First-principles data

formula; case; theory; remark; initial-state chemical shift of the Zn 1s binding energy from its mean in the defect-free film [eV]; initial-state Zn 1s core-level shift (CLS) from the same atom's binding energy in the pristine structure [eV]
InGaZnO4 quenched into the amorphous state at 270 K ps⁻¹; "Zn atom (bonded to 5 O; to 4 O without the defect; 3.71 Å from the defect) at interstitial H (charge +1; as a hydroxyl; nearest metals Ga at 2.5 Å, In at 2.7 Å, Zn at 3.0 Å, In at 3.2 Å and Ga at 3.6 Å)"; r2SCAN; "not checked against measurements; a learned potential made the glass; without the cell's charged background, about 0.2 eV higher per unit of positive charge; with the core hole its sign may differ"; -0.32; -0.12